Simulation summary

Task: estimate the r²SCAN result for InZnMg₃AsSe₄ [No. 160].
Answer: energy of formation -1.1 eV/atom